Computed values

InGa3Sn [P-1] by r²SCAN -> In 5s contribution to N(E_F) in states per eV per In atom 0.097, In 5p contribution to N(E_F) in states per eV per In atom 0.32, Ga 4s contribution to N(E_F) in states per eV per Ga atom 0.084, Ga 4p contribution to N(E_F) in states per eV per Ga atom 0.29, Sn 5s contribution to N(E_F) in states per eV per Sn atom 0.072, Sn 5p contribution to N(E_F) in states per eV per Sn atom 0.40
ZnScTe [R-3m] by r2SCAN+rVV10 -> Zn 3d contribution to N(E_F) in states per eV per Zn atom 0.010, Sc 3d contribution to N(E_F) in states per eV per Sc atom 0.55, Te 5s contribution to N(E_F) in states per eV per Te atom 0.002, Te 5p contribution to N(E_F) in states per eV per Te atom 0.032
Mg4Ga2Bi [I-4m2] by r²SCAN -> Ga 4s contribution to N(E_F) in states per eV per Ga atom 0.049, Ga 4p contribution to N(E_F) in states per eV per Ga atom 0.33, Bi 6s contribution to N(E_F) in states per eV per Bi atom 0.026, Bi 6p contribution to N(E_F) in states per eV per Bi atom 0.13
Sc4MnPt5 [P4/mmm] by r²SCAN -> Sc 3d contribution to N(E_F) in states per eV per Sc atom 0.45, Mn 3d contribution to N(E_F) in states per eV per Mn atom 0.19, Pt 5d contribution to N(E_F) in states per eV per Pt atom 0.22
Sc4CoCu2Zn [R-3m] by r²SCAN -> Sc 3d contribution to N(E_F) in states per eV per Sc atom 0.75, Co 3d contribution to N(E_F) in states per eV per Co atom 0.34, Cu 3d contribution to N(E_F) in states per eV per Cu atom 0.16, Zn 3d contribution to N(E_F) in states per eV per Zn atom 0.013
Hf4N [Pm-3m] by r²SCAN -> Hf 5d contribution to N(E_F) in states per eV per Hf atom 0.85, N 2p contribution to N(E_F) in states per eV per N atom 0.042
V2Co3Rh3 [Pmmm] by r²SCAN -> V 3d contribution to N(E_F) in states per eV per V atom 0.48, Co 3d contribution to N(E_F) in states per eV per Co atom 0.87, Rh 4d contribution to N(E_F) in states per eV per Rh atom 0.37
Ce2AmN3 [Immm] by r²SCAN -> Ce 5d contribution to N(E_F) in states per eV per Ce atom 0.17, Ce 4f contribution to N(E_F) in states per eV per Ce atom 2.41, Am 6d contribution to N(E_F) in states per eV per Am atom 0.16, Am 5f contribution to N(E_F) in states per eV per Am atom 1.40, N 2p contribution to N(E_F) in states per eV per N atom 0.065
L21 Ru2MnSn by r²SCAN -> Ru 4d contribution to N(E_F) in states per eV per Ru atom 0.88, Mn 3d contribution to N(E_F) in states per eV per Mn atom 0.48, Sn 5s contribution to N(E_F) in states per eV per Sn atom 0.018, Sn 5p contribution to N(E_F) in states per eV per Sn atom 0.088
Ta2Rh3Pt3 [Pmmm] by r²SCAN -> Ta 5d contribution to N(E_F) in states per eV per Ta atom 0.14, Rh 4d contribution to N(E_F) in states per eV per Rh atom 0.68, Pt 5d contribution to N(E_F) in states per eV per Pt atom 0.46
Ir3InB [Pm-3m] by r²SCAN -> Ir 5d contribution to N(E_F) in states per eV per Ir atom 0.71, In 5s contribution to N(E_F) in states per eV per In atom 0.00, In 5p contribution to N(E_F) in states per eV per In atom 0.014, B 2p contribution to N(E_F) in states per eV per B atom 0.016
Sc3ZrSn2 [P-4m2] by r²SCAN -> Sc 3d contribution to N(E_F) in states per eV per Sc atom 0.32, Zr 4d contribution to N(E_F) in states per eV per Zr atom 0.20, Sn 5s contribution to N(E_F) in states per eV per Sn atom 0.002, Sn 5p contribution to N(E_F) in states per eV per Sn atom 0.15
YMnCoB2 [I-4m2] by r²SCAN -> Y 4d contribution to N(E_F) in states per eV per Y atom 0.31, Mn 3d contribution to N(E_F) in states per eV per Mn atom 0.39, Co 3d contribution to N(E_F) in states per eV per Co atom 0.62, B 2p contribution to N(E_F) in states per eV per B atom 0.15
Sr2Pd4InSi3 [P-4m2] by r²SCAN -> Sr 4d contribution to N(E_F) in states per eV per Sr atom 0.52, Pd 4d contribution to N(E_F) in states per eV per Pd atom 0.27, In 5s contribution to N(E_F) in states per eV per In atom 0.051, In 5p contribution to N(E_F) in states per eV per In atom 0.56, Si 3p contribution to N(E_F) in states per eV per Si atom 0.60
Cu2Al [I4/mmm] by r²SCAN -> Cu 3d contribution to N(E_F) in states per eV per Cu atom 0.062, Al 3p contribution to N(E_F) in states per eV per Al atom 0.26
SrMnRhGe2 [I-4m2] by r²SCAN -> Sr 4d contribution to N(E_F) in states per eV per Sr atom 0.26, Mn 3d contribution to N(E_F) in states per eV per Mn atom 0.48, Rh 4d contribution to N(E_F) in states per eV per Rh atom 0.55, Ge 4s contribution to N(E_F) in states per eV per Ge atom 0.027, Ge 4p contribution to N(E_F) in states per eV per Ge atom 0.29
FeAuSn2 [P-3m1] by r²SCAN -> Fe 3d contribution to N(E_F) in states per eV per Fe atom 0.66, Au 5d contribution to N(E_F) in states per eV per Au atom 0.095, Sn 5s contribution to N(E_F) in states per eV per Sn atom 0.049, Sn 5p contribution to N(E_F) in states per eV per Sn atom 0.32
Pu2Pt2In [P4/mbm] by r²SCAN -> Pu 6d contribution to N(E_F) in states per eV per Pu atom 0.45, Pu 5f contribution to N(E_F) in states per eV per Pu atom 1.61, Pt 5d contribution to N(E_F) in states per eV per Pt atom 0.15, In 5s contribution to N(E_F) in states per eV per In atom 0.039, In 5p contribution to N(E_F) in states per eV per In atom 0.33
CuAuSn2Se4 [Fmm2] by r2SCAN+rVV10 -> Cu 3d contribution to N(E_F) in states per eV per Cu atom 0.79, Au 5d contribution to N(E_F) in states per eV per Au atom 0.18, Sn 5s contribution to N(E_F) in states per eV per Sn atom 0.13, Sn 5p contribution to N(E_F) in states per eV per Sn atom 0.19, Se 4p contribution to N(E_F) in states per eV per Se atom 0.48
Pt2NiIn [I4/mmm] by r²SCAN -> Pt 5d contribution to N(E_F) in states per eV per Pt atom 0.34, Ni 3d contribution to N(E_F) in states per eV per Ni atom 1.02, In 5s contribution to N(E_F) in states per eV per In atom 0.052, In 5p contribution to N(E_F) in states per eV per In atom 0.21
PtCuZn3 [C2/c] by r²SCAN -> Pt 5d contribution to N(E_F) in states per eV per Pt atom 0.22, Cu 3d contribution to N(E_F) in states per eV per Cu atom 0.12, Zn 3d contribution to N(E_F) in states per eV per Zn atom 0.007
LuAl [Pbcm] by r²SCAN -> Lu 5d contribution to N(E_F) in states per eV per Lu atom 1.00, Lu 4f contribution to N(E_F) in states per eV per Lu atom 0.003, Al 3p contribution to N(E_F) in states per eV per Al atom 0.28
Y2ReC2 [Pnma] by r²SCAN -> Y 4d contribution to N(E_F) in states per eV per Y atom 0.46, Re 5d contribution to N(E_F) in states per eV per Re atom 0.44, C 2p contribution to N(E_F) in states per eV per C atom 0.13
Ca4PdAg [C2/c] by r²SCAN -> Ca 3d contribution to N(E_F) in states per eV per Ca atom 0.46, Pd 4d contribution to N(E_F) in states per eV per Pd atom 0.092, Ag 4d contribution to N(E_F) in states per eV per Ag atom 0.023